Simulation summary

HSE06 hybrid DFT predicts that copper incorporated on the aluminum sublattice ($\mathrm{Cu_{Al}}$) in corundum (Al$_{2}$O$_{3}$) (charge 0, spin 1, about C3 symmetry, nucleus: Al with 6 O at 1.86 to 1.97 Å, 2.64 Å from the atom with the most spin) (remark: the isotropic part lacks core polarization) has an aluminum-27 A-tensor principal value closest to zero of -2.41 MHz, a ²⁷Al principal hyperfine constant A$_{ii}$ (middle in magnitude) of -4.48 MHz and a principal ²⁷Al hyperfine coupling of largest magnitude of -4.48 MHz.